First-principles data

TPSS predicts that a Cd_Sb center (site 1 of 3) in a sheet of BiSb₃Se₆ (substitution level 1/6) (remark: doubtful) has a work function of 5.58 eV.

GGA-PBE gives CaO₆PbSnSr in Cm, monoclinic a mean distance from Sr to its 5 nearest neighbours of 2.563 Å and a mean distance from Ca to its 5 nearest neighbours of 2.418 Å.

rev-vdW-DF2 gives zinc-blende Si₀.₅Sn₀.₅ a volume of 28.1 Å³ per atom.

GGA-PBEsol predicts that a Cl_S center in a sheet of molybdenum disulfide (with 4.17% chlorine) has a computed widest gap near the Fermi level of 1.656 eV and a computed gap between filled and empty levels of 0.000 eV.

GGA-PBE predicts that a Bi_Sn center (4-fold site) in C₃Sn₅ in P-43m, cubic (substitution level 1/20) has a substitution energy of 0.12 eV.

AM05 predicts that the (010) As₂Ga₃Sb surface in Imm2, orthorhombic (18.8 Å thick film) has an ionization energy of 4.49 eV.

r2SCAN meta-GGA predicts that the (100) CoGeRuSi surface in P2₁, monoclinic (9.2 Å thick film) (remark: doubtful) has a work function of 4.36 eV.

PBE0@PBE gives the (0001) corundum-type gallium oxide surface (6.8 Å thick film) a computed band gap of 5.28 eV. In the lab, bulk Ga2O3 (α, corundum, R-3c) shows a band gap of 5.1 eV.

GGA-PBEsol predicts that barium titanate in Pmm2, orthorhombic (ε_biaxial = +0.8%, strain plane (100)) has a lattice constant a of 3.934 Å, a lattice constant b of 3.987 Å and a lattice constant c of 4.077 Å.

r2SCAN+rVV10 predicts that Si substituting for As in AgPAsI in Pmm2 (1 in 8) (remark: doubtful: it includes the strain energy of another functional's geometry) has a substitution energy of 0.69 eV.

optB86b-vdW predicts that a 2D sheet of BiGeSbTe₄ in R3m, rhombohedral (thickness 1 layer) (remark: doubtful) has an ionization energy of 5.34 eV.

RPBE gives a P_C center (next to 1 Nb and 3 Si) in C₃NbSi₂ in P3m1, trigonal (substitution level 1/12) (remark: doubtful: it includes the strain energy of another functional's geometry) a substitution energy of -0.07 eV.

HSE06 hybrid DFT gives a 2D sheet of GeSb₂SeTe₃ in R3m, rhombohedral (N = 2 layers) (remark: doubtful: the step to a band edge, which was taken from another method's bands, may not hold here) a work function of 6.15 eV.

GGA-PBE predicts that Al₅CoNi₃Ru in Amm2, orthorhombic has a lattice constant a of 2.974 Å, a lattice constant b of 4.075 Å, a lattice constant c of 20.38 Å, a density of 6.332 g/cm³, a mean distance to the nearest neighbour of 2.499 Å and a mean distance from Ni to its 14 nearest neighbours of 2.688 Å.

GGA-PBE gives the (11-20) surface of NaKCl2 in R-3m (10.6 Å film) an electron affinity of 1.65 eV.

DFT-LDA gives a Va_Ga⁰ center (3-fold site) in CGa₂S in R3m, rhombohedral (28-atom supercell, referenced to the pure elements) (remark: doubtful: it includes the strain energy of another functional's geometry) a formation energy of 5.11 eV.